Within r2SCAN, a defect pair of an interstitial oxygen atom and an interstitial oxygen atom (O_{i}–O_{i}) in Ge (at the measured lattice, charge 0, Cs symmetry, local vibrational mode: the 3rd highest of 4, shared by the defect's O and O) is found to have a harm. freq. of 543 cm-1, a harmonic vibrational frequency (64-site supercell, single k-point) of 549 cm-1 and a harmonic frequency with ¹⁸O replacing ¹⁶O at both O sites of the defect of 520 cm-1.

The recoil ejection of Hf from the surface of pristine (-111) facet of m-HfO2 (1.31 nm² slab at 0 K, Hf launched along the outward normal from 0.91 Å below the top atom, 6 bonds to substrate O) was studied in r2SCAN, where its mean length of its Hf-O bonds to the surface (before the kick) equals 2.13 Å, its pre-kick Bader charge of the kicked Hf equals 2.60 e and its mean Bader charge on the bonded O neighbors before the kick equals -1.30 e.

gaseous TiCl(NMe2)2 (name: chlorobis(dimethylamido)titanium) was studied in ωB97X-D3(BJ), where its zero-point vibrational energy equals 4.504 eV.

The reaction N-H* + MoO2Cl2 → N-MoO2Cl* + HCl at a full inhibitor layer of trichloro(propyl)silane (bound by Si(nPr)Cl3 + H* → SiC3H7Cl2* + HCl; 2.6 per nm²) on a-Si3N4 with 4.3 NH2/nm² and 4.3 NH/nm² (simulation cell cross-section 1.16 nm²) was studied in optB88-vdW//r²SCAN+rVV10 (remark: not checked against measurements; its edge-sharing tetrahedra may be unusually reactive; one patch of a glass that a learned potential made; the slab has a lower form), where its E(separated products) − E(separated reactants) equals 0.55 eV.